First-principles data

| Crystal | Symmetry | Theory | Result |
|---|---|---|---|
| Ti2O2(PO4) | C2/m, #12 | r2SCAN+U | conduction-band density-of-states effective mass 2.7 m0; electron effective density of states (Nc) at 300 K 1.1e+20 per cm³; spacing of the two lowest conduction bands in the spin channel of the CBM 0.27 eV; effective mass of a hole (m*_h) 6.5 m0; hole density-of-states effective mass 8.3 m0; N_V (300 K) 6e+20 per cm³ |
| TeSe3O9 | Cc, #9 | r2SCAN meta-GGA | conduction-band density-of-states effective mass 3.0 m0; electron effective density of states (Nc) at 300 K 1.3e+20 per cm³; energy difference between the first and second conduction bands 0.17 eV; effective mass of a hole (m*_h) 18 m0; hole density-of-states effective mass 13 m0; N_V (300 K) 1.1e+21 per cm³ |
| C7H8N2S | P21/c | r2SCAN+rVV10 | conduction-band density-of-states effective mass 5.0 m0; electron effective density of states (Nc) at 300 K 2.8e+20 per cm³; energy difference between the first and second conduction bands 0.00 eV; effective mass of a hole (m*_h) 16 m0; hole density-of-states effective mass 15 m0; N_V (300 K) 1.5e+21 per cm³ |
| Cs2NaScH6 | Fm-3m, #225 | r2SCAN meta-GGA | conduction-band density-of-states effective mass 2.2 m0; electron effective density of states (Nc) at 300 K 8.1e+19 per cm³; energy difference between the first and second conduction bands 0.33 eV; effective mass of a hole (m*_h) 2.9 m0; hole density-of-states effective mass 11 m0; N_V (300 K) 9.3e+20 per cm³ |
| KNa3Ag2Sb2 | Pm, #6 | r2SCAN+rVV10 | conduction-band density-of-states effective mass 0.33 m0; electron effective density of states (Nc) at 300 K 4.9e+18 per cm³; energy difference between the first and second conduction bands 0.33 eV; effective mass of a hole (m*_h) 0.88 m0; hole density-of-states effective mass 1.0 m0; N_V (300 K) 2.6e+19 per cm³ |
| SrCa2WN4 | Pbca, #61 | r2SCAN meta-GGA | conduction-band density-of-states effective mass 2.3 m0; electron effective density of states (Nc) at 300 K 8.5e+19 per cm³; energy difference between the first and second conduction bands 0.00 eV; effective mass of a hole (m*_h) 6.4 m0; hole density-of-states effective mass 11 m0; N_V (300 K) 8.6e+20 per cm³ |
| RbNaNiP2 | Cmcm | r2SCAN meta-GGA | conduction-band density-of-states effective mass 3.8 m0; electron effective density of states (Nc) at 300 K 1.9e+20 per cm³; energy difference between the first and second conduction bands 0.00 eV; effective mass of a hole (m*_h) 0.99 m0; hole density-of-states effective mass 2.5 m0; N_V (300 K) 1e+20 per cm³ |
| CaAgF4 | I4_1/a, #88 | r2SCAN meta-GGA | conduction-band density-of-states effective mass 13 m0; electron effective density of states (Nc) at 300 K 1.2e+21 per cm³; spacing of the two lowest conduction bands in the spin channel of the CBM 3.53 eV; effective mass of a hole (m*_h) 25 m0; hole density-of-states effective mass 27 m0; N_V (300 K) 3.5e+21 per cm³ |
| CaTi4O8 | C2/m, #12 | r2SCAN+U | conduction-band density-of-states effective mass 2.0 m0; electron effective density of states (Nc) at 300 K 7.1e+19 per cm³; spacing of the two lowest conduction bands in the spin channel of the CBM 0.00 eV; absolute energy difference between the majority- and minority-spin conduction band edges 0.05 eV; effective mass of a hole (m*_h) 2.8 m0; hole density-of-states effective mass 5.0 m0 |
| TlBa2LaF8 | I-4m2 | r2SCAN meta-GGA | conduction-band density-of-states effective mass 6.5 m0; electron effective density of states (Nc) at 300 K 4.2e+20 per cm³; energy difference between the first and second conduction bands 0.20 eV; effective mass of a hole (m*_h) 4.2 m0; hole density-of-states effective mass 6.9 m0; N_V (300 K) 4.5e+20 per cm³ |
| (NH4)2Co(H2P2O7)2·2H2O | P-1, #2 | r2SCAN+U+rVV10 | conduction-band density-of-states effective mass 16 m0; electron effective density of states (Nc) at 300 K 1.5e+21 per cm³; spacing of the two lowest conduction bands in the spin channel of the CBM 0.83 eV; absolute energy difference between the majority- and minority-spin conduction band edges 0.82 eV; hole density-of-states effective mass 13 m0; N_V (300 K) 1.2e+21 per cm³ |
| Ba2InAlSe5 | Cmc2_1, #36 | r2SCAN+rVV10 | conduction-band density-of-states effective mass 0.35 m0; electron effective density of states (Nc) at 300 K 5.1e+18 per cm³; energy difference between the first and second conduction bands 0.32 eV; effective mass of a hole (m*_h) 1.4 m0; hole density-of-states effective mass 1.6 m0; N_V (300 K) 5.1e+19 per cm³ |
| K2NaCdBr5 | Cmc21 | r2SCAN+rVV10 | conduction-band density-of-states effective mass 0.42 m0; electron effective density of states (Nc) at 300 K 6.9e+18 per cm³; energy difference between the first and second conduction bands 0.71 eV; effective mass of a hole (m*_h) 6.7 m0; hole density-of-states effective mass 7.5 m0; N_V (300 K) 5.1e+20 per cm³ |
| C18H19BrO2 | P21 | r2SCAN+rVV10 | conduction-band density-of-states effective mass 4.5 m0; electron effective density of states (Nc) at 300 K 2.4e+20 per cm³; energy difference between the first and second conduction bands 0.00 eV; hole density-of-states effective mass 14 m0; N_V (300 K) 1.3e+21 per cm³; energy separation ΔE to the next valence band 0.00 eV |
| Na3LaSm2Se6 | C2/m, #12 | r2SCAN+rVV10 | conduction-band density-of-states effective mass 1.3 m0; electron effective density of states (Nc) at 300 K 3.5e+19 per cm³; energy difference between the first and second conduction bands 0.37 eV; effective mass of a hole (m*_h) 1.2 m0; hole density-of-states effective mass 3.6 m0; N_V (300 K) 1.7e+20 per cm³ |
| dicalcium germanate (Ca2GeO4) | Fddd, #70 | r2SCAN meta-GGA | conduction-band density-of-states effective mass 0.44 m0; electron effective density of states (Nc) at 300 K 7.2e+18 per cm³; energy difference between the first and second conduction bands 1.41 eV; effective mass of a hole (m*_h) 2.3 m0; hole density-of-states effective mass 3.3 m0; N_V (300 K) 1.5e+20 per cm³ |
| C11H8Br3O7Re | P-1, #2 | r2SCAN+rVV10 | conduction-band density-of-states effective mass 12 m0; electron effective density of states (Nc) at 300 K 1.1e+21 per cm³; energy difference between the first and second conduction bands 0.03 eV; effective mass of a hole (m*_h) 4.6 m0; hole density-of-states effective mass 4.6 m0; N_V (300 K) 2.5e+20 per cm³ |
| CsLuCdTe3 | Cmcm, #63 | r2SCAN+rVV10 | conduction-band density-of-states effective mass 0.79 m0; electron effective density of states (Nc) at 300 K 1.7e+19 per cm³; energy difference between the first and second conduction bands 0.26 eV; effective mass of a hole (m*_h) 0.48 m0; hole density-of-states effective mass 0.72 m0; N_V (300 K) 1.5e+19 per cm³ |
| Rb2LaCeSe4 | P2/m, #10 | r2SCAN+rVV10 | conduction-band density-of-states effective mass 15 m0; electron effective density of states (Nc) at 300 K 1.5e+21 per cm³; spacing of the two lowest conduction bands in the spin channel of the CBM 0.00 eV; hole density-of-states effective mass 26 m0; N_V (300 K) 3.4e+21 per cm³; energy separation to the next valence band of the same spin 1.52 eV |
| NaSr4F10 | C2/m, #12 | r2SCAN meta-GGA | conduction-band density-of-states effective mass 10 m0; electron effective density of states (Nc) at 300 K 8e+20 per cm³; effective mass of a hole (m*_h) 7.3 m0; hole density-of-states effective mass 7.2 m0; N_V (300 K) 4.8e+20 per cm³; energy separation to the next valence band of the same spin 0.00 eV |
| SrWF5 | C2/c, #15 | r2SCAN+U | conduction-band density-of-states effective mass 0.63 m0; electron effective density of states (Nc) at 300 K 1.2e+19 per cm³; spacing of the two lowest conduction bands in the spin channel of the CBM 0.91 eV; hole density-of-states effective mass 24 m0; N_V (300 K) 2.9e+21 per cm³; energy separation to the next valence band of the same spin 0.23 eV |
| C12H25NO5 | P1 | r2SCAN+rVV10 | conduction-band density-of-states effective mass 7.4 m0; electron effective density of states (Nc) at 300 K 5e+20 per cm³; energy difference between the first and second conduction bands 0.54 eV; effective mass of a hole (m*_h) 3.6 m0; hole density-of-states effective mass 5.4 m0; N_V (300 K) 3.1e+20 per cm³ |
| Rb3CaV2F9 | P-3m1, #164 | r2SCAN+U | conduction-band density-of-states effective mass 0.49 m0; electron effective density of states (Nc) at 300 K 8.7e+18 per cm³; spacing of the two lowest conduction bands in the spin channel of the CBM 0.97 eV; effective mass of a hole (m*_h) 39 m0; energy separation to the next valence band of the same spin 0.00 eV |
| K2BaRuO4 | I-4m2, #119 | r2SCAN meta-GGA | conduction-band density-of-states effective mass 0.87 m0; electron effective density of states (Nc) at 300 K 2e+19 per cm³; spacing of the two lowest conduction bands in the spin channel of the CBM 4.26 eV; absolute energy difference between the majority- and minority-spin conduction band edges 0.70 eV; effective mass of a hole (m*_h) 7.1 m0; hole density-of-states effective mass 8.3 m0 |
| RbFe(SeO3)(SeO4) | R-3m, #166 | r2SCAN+U | conduction-band density-of-states effective mass 7.6 m0; electron effective density of states (Nc) at 300 K 5.3e+20 per cm³; spacing of the two lowest conduction bands in the spin channel of the CBM 0.01 eV; effective mass of a hole (m*_h) 5.8 m0; hole density-of-states effective mass 8.4 m0; N_V (300 K) 6.1e+20 per cm³ |
| Rb3Sr2NpO6 | C2/m, #12 | r2SCAN meta-GGA | conduction-band density-of-states effective mass 8.4 m0; electron effective density of states (Nc) at 300 K 6.1e+20 per cm³; spacing of the two lowest conduction bands in the spin channel of the CBM 0.02 eV; absolute energy difference between the majority- and minority-spin conduction band edges 0.51 eV; effective mass of a hole (m*_h) 26 m0; hole density-of-states effective mass 10 m0 |
| YBiO2S | P2_1/m, #11 | r2SCAN meta-GGA | conduction-band density-of-states effective mass 1.5 m0; electron effective density of states (Nc) at 300 K 4.5e+19 per cm³; energy difference between the first and second conduction bands 0.36 eV; effective mass of a hole (m*_h) 0.68 m0; hole density-of-states effective mass 0.92 m0; N_V (300 K) 2.2e+19 per cm³ |
| CuZn2SeO6 | C2/c, #15 | r2SCAN meta-GGA | conduction-band density-of-states effective mass 0.34 m0; electron effective density of states (Nc) at 300 K 4.9e+18 per cm³; spacing of the two lowest conduction bands in the spin channel of the CBM 0.34 eV; effective mass of a hole (m*_h) 40 m0; hole density-of-states effective mass 17 m0; N_V (300 K) 1.8e+21 per cm³ |
| Ca2TeS | R-3m, #166 | r2SCAN+rVV10 | conduction-band density-of-states effective mass 1.0 m0; electron effective density of states (Nc) at 300 K 2.6e+19 per cm³; energy difference between the first and second conduction bands 2.29 eV; effective mass of a hole (m*_h) 0.64 m0; hole density-of-states effective mass 1.0 m0; N_V (300 K) 2.7e+19 per cm³ |
| C6H6O2S | P2_1/c, #14 | r2SCAN+rVV10 | conduction-band density-of-states effective mass 5.4 m0; electron effective density of states (Nc) at 300 K 3.2e+20 per cm³; energy difference between the first and second conduction bands 0.00 eV; effective mass of a hole (m*_h) 7.4 m0; hole density-of-states effective mass 7.7 m0; N_V (300 K) 5.3e+20 per cm³ |
| TlPbAlF6 | Imma, #74 | r2SCAN meta-GGA | conduction-band density-of-states effective mass 0.92 m0; electron effective density of states (Nc) at 300 K 2.2e+19 per cm³; energy difference between the first and second conduction bands 0.28 eV; effective mass of a hole (m*_h) 3.4 m0; hole density-of-states effective mass 7.2 m0; N_V (300 K) 4.8e+20 per cm³ |
| CuScW2O8 | P-1, #2 | r2SCAN meta-GGA | conduction-band density-of-states effective mass 3.6 m0; electron effective density of states (Nc) at 300 K 1.7e+20 per cm³; energy difference between the first and second conduction bands 0.27 eV; effective mass of a hole (m*_h) 3.2 m0; hole density-of-states effective mass 3.0 m0; N_V (300 K) 1.3e+20 per cm³ |